| Formula | Case | Theory | Remark | Result |
|---|---|---|---|---|
| amorphous SiO2 after drying, with 1.4 free OH/nm² and exposed, strained Si centers | surface Si atom (bonded to 3 O, and to O of the adsorbate; 1.6 Å below the adsorbate-free surface's top heavy atom) beside reacted Hf(OMe)4 (split into C3H9HfO3 (on O and Si) and CH3O (on Si)), coverage 0.69 per nm² | r²SCAN ΔSCF on r²SCAN+rVV10 geometries | its lab check passed, but had no case like this; one small patch, and a learned potential made the glass; the surface is metastable, as it has a lower form; other products may be lower | Si 2p3/2 XPS binding energy referred to the vacuum level of the surface before adsorption and calibrated to a single measured peak 109.66 eV; Si 2p3/2 binding energy shift relative to the substrate peak 0.85 eV; initial-state contribution to the Si 2p3/2 core-level shift relative to the substrate peak 0.95 eV; final-state relaxation term in BE(Si 2p3/2) − BE(substrate Si 2p3/2) -0.10 eV |
| low-density amorphous InGaZnO4 (5.53 g/cm³) | In atom (bonded to 5 O; 3.96 Å from the defect) at an O vacancy holding one H (charge +1; as H on metal; the missing O was bonded to 1 In and 2 Zn; nearest metals Zn at 1.5 Å, Zn at 1.6 Å, In at 2.5 Å, Ga at 2.9 Å and Zn at 3.4 Å) | r2SCAN | such values missed their lab check, which had only other elements; a learned potential made the glass | ¹¹⁵In NMR quadrupolar coupling parameter C_Q 201 MHz; η (EFG) 0.32 |